| Compound | Space group | System | Theory | Remark | Result |
|---|---|---|---|---|---|
| uncovered (110) face of molybdenum | - | band of the C-H stretch of CH bonded to two C and two Mo (4 modes per cell) at the reacting site after the step RuCp2 → Ru(C5H5)* + C5H5*, cell area 1.1 nm² | r2SCAN+rVV10 | the product may have lower forms | average length of the bonds undergoing the stretching vibration 1.087 Å; Cartesian harmonic force constant k coupling the two atoms along their bond 31.8 eV/Å² |
| reaction of H3PO4 with the Si(OH)2O(SiH2O) ring (a cluster representing strained SiO2) in water that breaks the Si–O bond of Si(OH)2-O | - | 3 extra explicit H2O, [etchant] = 1 M, associative pathway | ωB97M-V/C-PCM//B3LYP-D4 | this method missed its lab check; no saddle was found, so a constrained structure stands in for it | ΔG_TS2 (Si-O breaking + 3 H transfers, T = 25 °C, relative to the free reactants) 13.6 kJ mol⁻¹ |
| uncovered (111) face of aluminum | - | Cl atom (in AlCl2; bonded to Al) of the adsorbed product of the step AlCl3 → AlCl2* + Cl*, surface coverage 0.91 nm⁻² | RPBE ΔSCF on r2SCAN+rVV10 geometries | not checked against measurements; the product may have lower forms | Cl 2p3/2 binding energy shift relative to Cl bonded to Al in gas-phase AlCl3 (work function of the adsorbate-free surface added) -3.52 eV |
| Si0.5Ge0.5(100)-(2×1):H, one H per dimer atom, with an added O areal density of 19.6 nm⁻² | - | recoil ejection of H from the surface, H atom 0.63 Å below the topmost atom, with 1 H-O bond to the surface, recoil along the outward surface normal, 1.22 nm² cell, 0 K | DFT (r2SCAN) | not checked against measurements | E_removal (neutral H to infinite separation, unrelaxed) 5.20 eV |
| reactant complex (RC) of the protolysis Ti(NH2)3F(g) + NH3(g) → Ti(NH2)4(g) + HF(g) | - | singlet spin state | ωB97X-D3(BJ) | - | r_H–F (bond formed during the reaction) 2.74 Å; H-F Mayer bond order (bond formed by the reaction) 0.00 |
| lone Ti adatom at a square-microfaceted A step on Mg(0001) | - | - | RPBE | the same calculation in r2SCAN+rVV10 missed its lab check on barriers; the adatom is metastable, as it's lower once it enters or rearranges the surface | terrace migration energy for hopping, upper terrace 0.066 eV; hopping activation energy along the base of the step 0.310 eV; Ea for step descent by hopping (initial state at the upper step edge) 0.538 eV; ESB for a descending hop (descent transition state relative to terrace transition state) 0.363 eV; descent saddle-point energy for the exchange mechanism, relative to the upper-edge adsorption site 0.000 eV; EES (exchange), descent saddle relative to terrace saddle -0.175 eV |
| FeSi-type RuSi | P213 | interstitial Mn | DD-RSH-CAM | an unsure finite-size correction; a lower state may be missing; spin-orbit coupling matters here, and is left out; less sure for a partly filled d or f shell; a charge may not be stable; this method missed its lab check | (2+/1+) charge transition level above the VBM 0.17 eV; (2+/1+) charge transition level below the CBM 0.29 eV; (1+/0) charge transition level above the VBM 0.21 eV; (1+/0) charge transition level below the CBM 0.26 eV; (0/1-) charge transition level above the VBM 0.24 eV; (0/1-) charge transition level below the CBM 0.23 eV |
| gaseous Li(OAc) | - | name: (acetato)lithium | binary-encounter-Bethe (BEB) theory on G0W0 levels//ωB97X-D3(BJ) | not checked against measurements | energy of the electron-impact ionisation cross-section maximum 82 eV |
| single Ge atom adsorbed on clean InAs(110) | - | - | transition-state theory on r2SCAN+rVV10 | this method missed its lab check on barriers | adatom hop rate per path along the easy diffusion direction at 25 °C 53000 s⁻¹; adatom hop rate per path along the easy diffusion direction at 100 °C 2.2e+06 s⁻¹; adatom hop rate per path along the easy diffusion direction at 250 °C 1.5e+08 s⁻¹; adatom hop rate per path along the easy diffusion direction at 400 °C 1.6e+09 s⁻¹ |
| Si vacancy with added 3 H near the interface of nitrided SiO2 on 4H-SiC(11-20) | - | 2.2 Å into the 4H-SiC from interface 1 | hybrid DFT (HSE06) | one site in one model; the defect moves or rebonds away from this site; its depth differs with its charge | net spin polarization N↑ − N↓ in charge state +3 0.00 μB |
| CH3NC(CH3)O* + O* → CH3C(O)NCH2* + OH* on Ni(111) | - | - | harmonic transition-state theory on RPBE//rev-vdW-DF2 | the program warned about an electronic state | log10 k_fwd (s⁻¹ per site, unit coverages) at 200 °C -2.6; log10 k_fwd (s⁻¹ per site, unit coverages) at 300 °C 0.0; log10 k_fwd (s⁻¹ per site, unit coverages) at 400 °C 1.8; log10 of the backward rate constant in site⁻¹ s⁻¹ at 300 °C and unit coverages 4.4 |
| aqueous [NiF4(H2O)2]⁻/[NiF4(H2O)2]²⁻ couple | - | - | ωB97M-V/SMD//B3LYP-D4 with 12 explicit outer waters | the method's mean absolute error on like measurements is 0.19 V; a species may have a lower form | standard reduction potential E° versus the standard hydrogen electrode 2.33 V |
| gaseous Co(acac)(C2H4) | - | name: (acetylacetonato)(ethylene)cobalt | binary-encounter-Bethe (BEB) theory on G0W0 levels//ωB97X-D3(BJ) | not checked against measurements | total electron-impact ionization cross section at 50 eV 23.5 Å²; total electron-impact ionization cross section at 70 eV 25.4 Å²; total electron-impact ionization cross section at 100 eV 25.4 Å²; total electron-impact ionization cross section at 200 eV 21.3 Å²; total electron-impact ionization cross section at 500 eV 13.2 Å²; total electron-impact ionization cross section at 1000 eV 8.19 Å² |
| the gas-phase silylation Co(Me-amd)2 + SiH4 → Co(Me-amd)(SiH3) + HMe-amd | - | HMe-amd: N,N'-dimethylacetamidine, Me-amd: N,N'-dimethylacetamidinate | transition-state theory with Eckart tunneling on r2SCAN-D4//ωB97X-D3(BJ) | not checked against measurements | log₁₀ of the second-order rate constant (cm³ molecule⁻¹ s⁻¹) in the infinite-pressure limit at 100 °C -22.5; log₁₀ of the second-order rate constant (cm³ molecule⁻¹ s⁻¹) in the infinite-pressure limit at 200 °C -19.1; log₁₀ of the second-order rate constant (cm³ molecule⁻¹ s⁻¹) in the infinite-pressure limit at 300 °C -17.6; log₁₀ of the second-order rate constant (cm³ molecule⁻¹ s⁻¹) in the infinite-pressure limit at 400 °C -16.7 |
| the reaction Si2Cl6* → SiCl2SiCl3* + Cl* on Si-terminated IrSi(011) (axes b < a < c) precovered with 10.2 P per nm² | - | 1.57 nm² cell | harmonic transition-state theory on rev-vdW-DF2 | this method missed its lab check on clean surfaces' barriers; the saddle has no imaginary mode on a rigid slab; DFT didn't follow the whole path | log10 k_fwd (s⁻¹) at 200 °C 5.9; log10 k_fwd (s⁻¹) at 300 °C 7.0; log10 k_fwd (s⁻¹) at 400 °C 7.9; log10 of the reactive sticking probability at 300 °C -5.7 |
| monoclinic HfO2 | P21/c | Ba on Hf's site next to Ta on Hf's site, in its lowest form at each charge | DD-r2SCAN | not checked against measurements | (1-/2-) charge transition level above the VBM 5.41 eV; rate of change with pressure of ET − EV for the (-1/-2) level 9 meV/GPa; linear pressure coefficient of E_CBM − ε(-1/-2) -2 meV/GPa |
| amorphous In-Zn-O with In:Zn = 1:1 | - | O atom (bonded to 4 In; 3.95 Å from the defect) at an O vacancy (charge +2; the missing O was bonded to 2 In and 2 Zn; nearest metals Zn at 2.1 Å, Zn at 2.2 Å, In at 2.3 Å, In at 2.8 Å and In at 3.3 Å) | DFT (r2SCAN) | not checked against measurements; a learned potential made the glass; without the cell's charged background, about 0.2 eV higher per unit of positive charge; with the core hole its sign may differ | initial-state O 1s core-level shift (CLS) from the mean O binding energy in the defect-free film 0.23 eV; defect-induced initial-state shift in the O 1s binding energy of the same atom 0.41 eV |
| extra Sb atom in methyl-doped organosilicate glass (SiCOH) at one CH3 to three Si | - | defect charge 0, ensemble average over cells | DD-PBE0 on r2SCAN geometries | not checked against measurements; the glass is a bond-switching model | diffusion barrier for 10 Å of travel starting at the global-minimum site 2.30 eV |
| (101) surface of α-cristobalite SiO2 with a single-silanol density of 4.9 nm⁻² | - | surface O atom (bonded to Si, and to W of the adsorbate; 0.3 Å below the adsorbate-free surface's top heavy atom) beside the adsorbed product of the step O-WCl4* + BEt3 → O-WEtCl3* + BEt2Cl (earlier: WCl5 binds at O-H and loses Cl as HCl), surface coverage 0.61 nm⁻² | HSE06 ΔSCF on r2SCAN+rVV10 geometries | its lab check passed, but had no case like this; the product may have lower forms | O 1s binding energy (referenced to the vacuum level of the adsorbate-free surface, calibrated to one measured line) 538.03 eV; O 1s CLS relative to the substrate component 0.08 eV |
| F-43m GaAs containing 6.9×10²⁰ cm⁻³ of B_Ga defects (3.12% of Ga sites) | - | neutral dopants in a periodic supercell, lattice constants fixed at the undoped r2SCAN values, -43m site symmetry | DFT (r2SCAN) | not checked against measurements | avg. NN bond length at the B atom 2.179 Å; B displacement from the substitutional site 0.00 Å; average nearest-neighbor distance of the replaced atom in the undoped crystal 2.454 Å |
| amorphous Ga-Zn-O with Ga:Zn = 1:1 | - | Ga atom (bonded to 4 O at 1.81 to 1.85 Å), non-defective cell, melt-quench realization 7 | HSE06 on r2SCAN geometries | such values missed their lab check; a learned potential made the glass | C_Q(⁷¹Ga) -12.2 MHz |
| an intermediate of the gas-phase oxidative addition MoHCp(CO)2 + CH4 → MoH2(CH3)Cp(CO)2 | - | singlet, with both the old and the new bonds, off the path | ωB97M-V//ωB97X-D3(BJ) | not checked against measurements | enthalpy relative to the separated reactants at 298 K -41.8 kJ mol⁻¹ |
| N in place of O near the interface of amorphous SiO2 atop amorphous InGaZnO4 in model 2 | - | 3.5 Å deep in a-InGaZnO4, measured from interface 2 | TASK | one site in one model; the glass itself may hold the carrier; includes a wider rearrangement of the stack; the same calculation in HSE06 missed its lab check | Et − Ev (+3/0), a-InGaZnO4 0.40 eV |
| splitting of the silicon model compound SiH(SiH3)2-SiH3 at the Si-Si bond by the F⁻ anion in water | - | 6 more waters included explicitly, 1 mol dm⁻³ etchant, proceeds directly with no adduct | LC-ωPBE-D3(BJ)/SMD//B3LYP-D4 | this method missed its lab check; no saddle was found, so a constrained structure stands in for it | free energy of activation for step 1 (Si-Si bond rupture with Si-F bond formation) relative to the separate reactants at 25 °C 133.3 kJ mol⁻¹ |